Computed values

HSE06 gives Al₄CoCu₂ (space group P4/mmm) a formation energy from the elements of -0.21 eV/atom.
PBEsol predicts that HgCd₂S₂Te (space group Imm2) has a formation energy from the elements of -0.40 eV/atom.
GAM predicts that ordered ReS₀.₅Se₀.₅Te (space group R3m) (remark: doubtful: it includes the strain energy of another functional's geometry) has a formation energy from the elements of 0.33 eV/atom.
rev-vdW-DF2 predicts that PtTaTe₄ (space group P2/m) has a formation energy from the elements of -0.21 eV/atom.